DFT results

When MnPtSb [P42/mmc] is calculated with SevenNet-l3i5 (machine-learned potential), the C44 is 39.73 GPa and the νH is 0.397.

When Nb3CN2 [I4/mmm] is calculated with PET-OMat-S (machine-learned potential), the C44 is 100.1 GPa and the νH is 0.282.

We ran MACE-MPA-0+D3(BJ) (machine-learned potential) on SnSi4C5 [R3m] and found that its C44 is 105.0 GPa, its νH is 0.236 and its hardness (Vickers, empirical estimate) is 19.80 GPa.

We ran PET-OMat-S (machine-learned potential) on Ru2HgSi [P4/mmm] and found that its C44 is 65.01 GPa, its νH is 0.326, its longitudinal wave speed cL in a polycrystal is 4.678 km s⁻¹, its transverse wave speed cT in a polycrystalline solid is 2.378 km s⁻¹ and its Debye temperature from elastic constants is 321.1 K.

When InGa2Bi3 [I-4m2] is calculated with DFT-PBE, the C44 is 21.00 GPa, the νH is 0.292, the longitudinal wave speed cL in a polycrystal is 2.853 km s⁻¹, the transverse wave speed cT in a polycrystalline solid is 1.546 km s⁻¹ and the Debye temperature from elastic constants is 156.1 K.

When ordered InP0.6Sb0.4 [I-4m2] is calculated with PET-OMAD-S (machine-learned potential), the C44 is 30.26 GPa, the νH is 0.314, the hardness (Vickers, empirical estimate) is 3.430 GPa, the longitudinal wave speed cL in a polycrystal is 3.998 km s⁻¹, the transverse wave speed cT in a polycrystalline solid is 2.080 km s⁻¹ and the Debye temperature from elastic constants is 226.1 K.

We ran SevenNet-0+D3(BJ) (machine-learned potential) on ordered Ga0.2Al0.8N [R3m] and found that its C44 is 84.15 GPa.

When InAlO3 [R3c] is calculated with DFT-PBEsol, the C44 is 92.84 GPa, the maximum phonon frequency at Γ (simulation cell) is 674.9 1/cm, the νH is 0.264, the longitudinal wave speed cL in a polycrystal is 7.153 km s⁻¹, the transverse wave speed cT in a polycrystalline solid is 4.049 km s⁻¹ and the Debye temperature from elastic constants is 618.0 K.

We ran PET-OMat-S (machine-learned potential) on In4NP2As [R3m] and found that its C44 is 26.49 GPa.

We ran EAM (force field) on Ni2Al5 [R-3m] and found that its C44 is 51.70 GPa.

We ran MACE-MPA-0 (machine-learned potential) on Cd2Ti3O8 [R-3m] and found that its C44 is 30.13 GPa, its maximum phonon frequency at Γ (simulation cell) is 672.0 1/cm, its νH is 0.344, its longitudinal wave speed cL in a polycrystal is 6.427 km s⁻¹, its transverse wave speed cT in a polycrystalline solid is 3.133 km s⁻¹ and its Debye temperature from elastic constants is 442.6 K.

When TiNbO4 [P-421m] is calculated with MACE-MPA-0 (machine-learned potential), the C44 is 71.96 GPa.

We ran SevenNet-l3i5 (machine-learned potential) on Co2Cu [I4/mmm] and found that its C44 is 113.9 GPa, its νH is 0.342, its longitudinal wave speed cL in a polycrystal is 5.657 km s⁻¹, its transverse wave speed cT in a polycrystalline solid is 2.771 km s⁻¹ and its Debye temperature from elastic constants is 411.6 K.

We ran PET-MAD-S 1.6 (machine-learned potential) on MoWSi4 [P4/nmm] and found that its C44 is 188.2 GPa.

We ran MACE-MPA-0 (machine-learned potential) on θ-TaN [P-6m2] and found that its C44 is 111.5 GPa.

We ran PET-OMat-S (machine-learned potential) on PbGe4C5 [R3m] and found that its C44 is 102.1 GPa and its maximum phonon frequency at Γ (simulation cell) is 758.0 1/cm.

When ScInAlGaO6 [R3] is calculated with MACE-MPA-0 (machine-learned potential), the C44 is 74.36 GPa, the maximum phonon frequency at Γ (simulation cell) is 637.7 1/cm, the ScInGa2O6–ScInAl2O6 mixing energy (R3 endmembers as reference) is -2.479 meV/atom, the νH is 0.305, the longitudinal wave speed cL in a polycrystal is 7.400 km s⁻¹ and the transverse wave speed cT in a polycrystalline solid is 3.920 km s⁻¹.

We ran MACE-MPA-0 (machine-learned potential) on NiAgIn [P3m1] and found that its C44 is 24.53 GPa, its νH is 0.391, its longitudinal wave speed cL in a polycrystal is 3.770 km s⁻¹, its transverse wave speed cT in a polycrystalline solid is 1.593 km s⁻¹ and its Debye temperature from elastic constants is 210.4 K.

We ran PET-OMat-S (machine-learned potential) on CaZn2Pd3 [P6/mmm] and found that its C44 is 44.13 GPa, its maximum phonon frequency at Γ (simulation cell) is 246.6 1/cm, its νH is 0.302, its longitudinal wave speed cL in a polycrystal is 4.516 km s⁻¹, its transverse wave speed cT in a polycrystalline solid is 2.407 km s⁻¹ and its Debye temperature from elastic constants is 304.1 K.

When corundum-type In2S3 is calculated with DFT-r2SCAN, the C44 is 22.46 GPa, the νH is 0.351, the longitudinal wave speed cL in a polycrystal is 4.970 km s⁻¹, the transverse wave speed cT in a polycrystalline solid is 2.384 km s⁻¹ and the Debye temperature from elastic constants is 283.5 K.

When TaVN2 [P-6] is calculated with SevenNet-l3i5 (machine-learned potential), the C44 is 102.0 GPa.

When ordered MgCl1.5Br0.5 [P-6m2] is calculated with PET-OMAD-S (machine-learned potential), the C44 is 14.63 GPa and the νH is 0.387.

We ran PET-MAD-S 1.6 (machine-learned potential) on NbSiC2 [R3m] and found that its C44 is 67.02 GPa.

We ran MEAM (force field) on MnFeNi [I4mm] and found that its C44 is 69.58 GPa, its νH is 0.350, its longitudinal wave speed cL in a polycrystal is 5.412 km s⁻¹, its transverse wave speed cT in a polycrystalline solid is 2.603 km s⁻¹ and its Debye temperature from elastic constants is 383.0 K.

In the lab, ScAlO3 (perovskite, Pnma) shows a longitudinal speed of sound of 10.08 km/s (isotropic aggregate) and a transverse speed of sound of 5.72 km/s (isotropic aggregate). When ScAlO3 [R3c] is calculated with rigid-ion Morse (force field), the C44 is 95.62 GPa, the νH is 0.285, the longitudinal wave speed cL in a polycrystal is 9.433 km s⁻¹, the transverse wave speed cT in a polycrystalline solid is 5.173 km s⁻¹ and the Debye temperature from elastic constants is 796.0 K.

When Zr2NbMn8Al [P3m1] is calculated with SevenNet-0 (machine-learned potential), the C44 is 25.52 GPa, the maximum phonon frequency at Γ (simulation cell) is 300.7 1/cm, the Zr3Mn8Al–Nb3Mn8Al mixing energy (P3m1 endmembers as reference) is 11.61 meV/atom, the νH is 0.419, the longitudinal wave speed cL in a polycrystal is 5.257 km s⁻¹ and the transverse wave speed cT in a polycrystalline solid is 1.961 km s⁻¹.

When chalcopyrite ZnGeP2 [I-42d] is calculated with MACE-MPA-0 (machine-learned potential), the C44 is 43.93 GPa.

When TiWC [P3m1] is calculated with PET-OMAD-S (machine-learned potential), the C44 is 80.32 GPa.

We ran PET-MAD-S 1.6 (machine-learned potential) on WZ AlAs and found that its C44 is 31.80 GPa.

We ran MACE-MPA-0 (machine-learned potential) on V2MnFe [P4/mmm] and found that its C44 is 91.49 GPa, its νH is 0.304, its longitudinal wave speed cL in a polycrystal is 6.713 km s⁻¹, its transverse wave speed cT in a polycrystalline solid is 3.565 km s⁻¹ and its Debye temperature from elastic constants is 521.2 K.

When ordered AgAl0.25In0.75 [P-6m2] is calculated with PET-OMAD-S (machine-learned potential), the C44 is 24.79 GPa, the maximum phonon frequency at Γ (simulation cell) is 232.7 1/cm, the AgAl–AgIn mixing energy (P-6m2 endmembers as reference) is 17.93 meV/atom, the νH is 0.378, the longitudinal wave speed cL in a polycrystal is 3.377 km s⁻¹ and the transverse wave speed cT in a polycrystalline solid is 1.497 km s⁻¹.

When K5Ca2Bi3 [I4/mmm] is calculated with PET-OMAD-S (machine-learned potential), the C44 is 10.67 GPa, the νH is 0.247, the longitudinal wave speed cL in a polycrystal is 2.784 km s⁻¹, the transverse wave speed cT in a polycrystalline solid is 1.613 km s⁻¹ and the Debye temperature from elastic constants is 155.7 K.